DFT results

At the DFT (PBEsol) level, Zn3HgS2Se2 in C2 shows a bulk modulus B of 67 GPa.
At the hybrid DFT (HSE06) level, the strontium scandium titanium oxide Sr2ScTiO6 in #225 shows a bulk modulus B of 160 GPa.
At the PET-OMat-S (machine-learned potential) level, AgCd2AlS4 in I-42m shows a bulk modulus B of 57 GPa.
According to PET-OMat-S (machine-learned potential), Ta4Nb2V intermetallic in #11 has a bulk modulus B of 177 GPa.
According to DFT (PBEsol), Cs2MgFeH6 in P-3m1 has a bulk modulus B of 21 GPa.
At the DFT (PBEsol) level, ZrRhCuIn intermetallic in #216 shows a bulk modulus B of 157 GPa.
According to SevenNet-l3i5 (machine-learned potential), AlGa3N3P in Pm has a bulk modulus B of 119 GPa.
According to PET-OMAD-S (machine-learned potential), Ag2Au6Sn intermetallic in #71 has a bulk modulus B of 130 GPa.
According to rVV10, the tin platinum oxide SnPtO4 in #12 has a bulk modulus B of 89 GPa.
At the DFT (r2SCAN) level, Si4CSnGe2 in #8 shows a bulk modulus B of 88 GPa.
At the DFT (PBEsol) level, BaSeS in #9 shows a bulk modulus B of 38 GPa.
At the DFT (PBEsol) level, the strontium zinc phosphide SrZn2P2 in #139 shows a bulk modulus B of 64 GPa.